Calculated properties

formula & symmetry & system & theory & remark & result \\
\hline
GeTe & R3m & polar rhombohedral structure, in tension along [10-11], other stresses relaxed & DFT-r2SCAN & - & ε_trans along [-12-10] at ε_axial = +13.8% -4.2 %; ε_trans along [-12-10] at ε_axial = +15% -4.3 %; ε_trans along [-12-10] at ε_axial = +17.5% -4.4 % \\
dissociation of adsorbed NH3 to adsorbed NH2 and H on Rh(211) with 1.7 preadsorbed acetylacetonate ligands per nm² & - & 1.78 nm² cell, acac: acetylacetonate & harmonic transition-state theory on RPBE//rev-vdW-DF2 & any barrier to entering the layer is left out & log10 of the reactive sticking probability at 300 °C, assuming no blocking by the layer -5.8 \\
bare GaSb(110) & - & etch step (*Cl)(*SbCl)GaCl2 → the surface without it + GaCl3(g) (GaCl3 leaving; once the site has reacted with 3 Cl2), 1.58 nm² cell & HSE06-D3(BJ)//r2SCAN+rVV10 & not checked against measurements; other bonds change too & reaction energy to the separated products 0.58 eV; product desorption energy 1.74 eV \\
non-crystalline In–Ga–Zn oxide with [In]:[Ga]:[Zn] = 1:4:1 & - & Ga atom (bonded to 4 O; 3.41 Å from the defect) at interstitial H (charge +1; as a hydroxyl; nearest metals Ga at 2.4 Å, Ga at 2.4 Å, Ga at 2.8 Å, Zn at 3.0 Å and Ga at 3.1 Å) & LAK on r2SCAN geometries & such values missed their lab check; a learned potential made the glass & ⁷¹Ga C_Q 21.7 MHz \\